First-principles data

a-SiO2 terminated by OH at an areal density of 4.1 nm⁻², band of the Si-O stretch of OH bonded to Si (mixed with the motion of the slab's own bonds; the lower in wavenumber of 2 such; one mode per cell) at the reacting site before the step O-H* + SiH2I2 → O-SiH2I* + HI, lateral cell size 1.5 nm²; PBEsol (remark: not checked against measurements; one small patch, and a learned potential made the glass; less sure, as it couples to atoms that were held); infrared intensity (per cell, field normal to the surface): 6.9 km/mol
(2×1)-reconstructed Si(100) surface with each dimer atom capped by a single H, band of the Si-H stretch of SiH bonded to three Si (one mode per cell) at the reacting site after the step Si-H* + HfBr4 → Si-HfBr3* + HBr, lateral cell size 1.2 nm²; PBEsol (remark: not checked against measurements; the product may have lower forms); infrared intensity (per cell, field normal to the surface): 5.6 km/mol